Calculated properties

crystal & space group & system & method & remark & result & expt. \\
\hline
PdGeSe4 & No. 10 & - & HSE06+D3(BJ) & doubtful & calculated bandgap 0.31 eV & - \\
Nb2PdSe4 & No. 12 & - & optB86b-vdW & - & electronic DOS in a window of about ±0.2 eV centered on the Fermi energy 0.576 states/eV per atom & - \\
BeHgSiSe4 & I-4 & - & hybrid DFT (HSE06) & doubtful & hole conductivity effective mass (directional harmonic mean) 0.360 m_e & - \\
CoSi2 (cobalt disilicide) & No. 12 & - & PET-OMat-S (machine-learned potential) & - & ΔE relative to I4/mcm -11.07 meV atom⁻¹ & - \\
Mn4GaAlN2 & No. 187 & on the lattice of Ti4GaAlN2 & DFT (r2SCAN) & - & electronic DOS in a window of about ±0.2 eV centered on the Fermi energy 0.531 states/eV per atom; electron spin polarization in an energy window around E_F 6.81 %; largest single-site spin moment (m_max) 3.611 μB & - \\
LiScO2 (lithium scandate) & No. 166 & - & PBEsol+U & without LO-TO splitting & highest optical phonon frequency at Γ 800 cm-1 & - \\
EuAuP & No. 119 & - & DFT (r2SCAN) & - & calculated bandgap 0.00 eV & - \\
MgLaPd & No. 189 & - & PET-OMat-S (machine-learned potential) & - & E_f -0.66 eV/atom & - \\
ZrNi4Zn2Ge & No. 123 & - & DFT (r2SCAN) & - & E_f -0.27 eV/atom & - \\
Y2GdScS6 & No. 12 & - & DFT (r2SCAN) & - & effective mass of electrons 0.49 m_e & - \\
Eu2O2Se & No. 164 & on the lattice of Eu2O2S & PBEsol+SOC & - & magnetic moment per atom 2.39 Bohr magnetons per atom & - \\
MgHg2S2Se & No. 36 & - & DFT (r2SCAN) & - & mean atomic volume 26.0 Å3/atom & - \\
NaNCO & No. 63 & at 8 GPa & r2SCAN+D3(BJ) & - & effective mass of electrons 1.19 m_e & - \\
Au2GaAsSe4 & No. 82 & - & SCAN+rVV10 & doubtful & hole conductivity effective mass (directional harmonic mean) 0.974 m_e & - \\
PtNiGe2 & No. 6 & +1.2% biaxial strain in the (100) plane & DFT (PBEsol) & - & electronic DOS in a window of about ±0.4 eV centered on the Fermi energy 0.309 states/eV per atom; E_strain 2.823 meV atom⁻¹; average of the two in-plane principal stresses (tension taken as positive) 2.594 GPa & - \\
YScAu2Cd2 & P4/mmm & - & DFT (r2SCAN) & - & electronic DOS in a window of about ±0.2 eV centered on the Fermi energy 0.430 states/eV per atom & - \\
USbBi & P4/nmm & - & r2SCAN+SOC & - & magnetic moment per atom 0.65 Bohr magnetons per atom & - \\
ReTe2 (rhenium ditelluride) & No. 164 & - & DFT (LDA) & doubtful: it includes the strain energy of another functional's geometry & E − E_2H 124.3 meV atom⁻¹ & - \\
Ca2MgO3 & P-3m1 & - & GW (G0W0@r2SCAN) & - & calculated bandgap 6.70 eV & - \\
wurtzite InAs & P63mc & +6.75% shear strain between [0001] and [1-100] & DFT (PBEsol) & - & E_strain 8.318 meV atom⁻¹; stress in shear 1.407 GPa & - \\
Fe2Mn7 & No. 189 & - & optPBE-vdW & doubtful: it includes the strain energy of another functional's geometry & E_f 0.04 eV/atom & - \\
As2TeSeBr2 & No. 6 & - & DD-r2SCANH & - & calculated bandgap 1.35 eV & - \\
Zr2N2O & No. 139 & +3% biaxial strain in the (100) plane & DSH & - & calculated smallest valence-to-conduction band gap at the same k-point 3.586 eV & - \\
Pb3Hf2S7 & I4/mmm & - & hybrid DFT (HSE06) & - & mean atomic volume 24.6 Å3/atom & - \\
CoCuAuNi2 & No. 99 & -1.6% biaxial strain in the (001) plane & DFT (PBEsol) & - & perpendicular strain ε_⊥ along the (001) normal 2.648 % & - \\
ordered Hf0.5Zr0.5Ga & No. 5 & - & PET-MAD-S 1.6 (machine-learned potential) & - & Voigt–Reuss–Hill shear modulus 71.61 GPa; isotropic Young's modulus in the Voigt–Reuss–Hill (VRH) scheme 177.8 GPa; maximum zone-centre vibrational frequency of the computational cell 244.8 cm-1; energy relative to the I-4m2 ordering 2.217 meV atom⁻¹; Voigt-Reuss-Hill Poisson ratio ν_VRH 0.241; polycrystalline longitudinal elastic wave velocity v_l 4.825 km/s & - \\
Au3InSb2 & No. 63 & +2% uniaxial strain along [100], other dimensions held & DFT (PBEsol) & - & power reflection coefficient at 589 nm 77.14 %; n(589 nm) 1.788; absorption index k at 589 nm 4.850; n(193 nm) 0.934; absorption index k at 193 nm 1.802 & - \\
chalcopyrite copper aluminum diselenide & - & -1.5% biaxial strain in the (100) plane & DFT (PBEsol) & - & calculated bandgap 0.97 eV & unstrained CuAlSe2 (chalcopyrite, I-42d): band gap = 2.71 eV \\
MgZnPb2P4O16 & C2/m & - & SevenNet-0 (machine-learned potential) & without LO-TO splitting & highest optical phonon frequency at Γ 1109 cm-1 & - \\
Ca3TeO6 (calcium orthotellurate) & No. 148 & - & DFT (PBEsol) & - & mean atomic volume 13.2 Å3/atom & - \\
MoCo2Ti & No. 139 & - & DFT (r2SCAN) & - & calculated bandgap 0.00 eV & - \\
NpSn3 & P4/mmm & +0.5% biaxial strain in the (100) plane & DFT (PBEsol) & - & electronic DOS in a window of about ±0.4 eV centered on the Fermi energy 1.780 states/eV per atom; largest single-site spin moment (m_max) 3.671 μB; E_strain 0.383 meV atom⁻¹; average of the two in-plane principal stresses (tension taken as positive) 0.539 GPa & unstrained NpSn3 (Pm-3m): ordered moment = 0.28 μB (for Np) \\